crystal, space group, case, functional, result
MgCdTe₂, "C2/m, no. 12", "(010)-oriented surface, 4.2-Å-thick slab", DFT-LDA, surface energy per unit area 0.47 J/m^2
PdAuCuSn₂, -, "(11-20) thin film, thickness ≈ 9 Å, indices referred to the ordered cell, Bi substituted for the outermost Sn", HSE, density of states N(E) averaged over approximately EF ± 0.2 eV 0.274 states/eV per atom
PdNi5, P-6m2, "(11-20) surface, 7.6 Å film", GGA-PBEsol, theoretical energy band gap 0.00 eV
Cd₂HgSSe₂, "P3m1, no. 156", "substitutional Te impurity at the Se site (Te_{Se}) (next to 1 Cd and 3 Hg), 1 of 8 replaced", HISS, theoretical maximum gap around the Fermi energy 1.120 eV; theoretical gap between the highest occupied and lowest unoccupied levels 1.120 eV